First-principles data

[r²SCAN] sodium tetrasulfide [I-42d], (110) slab, terminated by S over 2 S, from the bulk band edges: electron affinity = 3.74 eV
[r²SCAN+U] Mg₅NiO₆ [C2/m], (131) slab, terminated by Mg₅NiO₆ over Mg₅NiO₆, from the bulk band edges: electron affinity = 0.81 eV
[HSE06] nickel phosphorus triselenide [C2/m], (001) slab, terminated by 3 Se over P, from the bulk band edges: electron affinity = 3.76 eV
[HSE06] C₆H₂Cl₃OTl [C2/c], (10-1) slab, terminated by H over Cl, from the bulk band edges: electron affinity = 2.18 eV
[HSE06] TlScMo₂O₈ [P-3m1], (10-12) slab, terminated by O over O, from the bulk band edges: electron affinity = 3.77 eV
[r²SCAN] ScVPt₂Sn₂ [Pmn2₁], (011) slab, terminated by Sn over ScPtSn, from the bulk band edges: electron affinity = 3.80 eV
[HSE06] chalcopyrite cadmium germanium phosphide, (101) slab, terminated by a half-occupied layer of P over Cd, from the bulk band edges: electron affinity = 3.37 eV [experiment: CdGeP2 (chalcopyrite, I-42d): electron affinity 3.98 eV]
[r²SCAN+rVV10] Sr₂Ca₃Sb₄ [P2₁/c], (010) slab, terminated by Sr over Ca, from the bulk band edges: electron affinity = 2.54 eV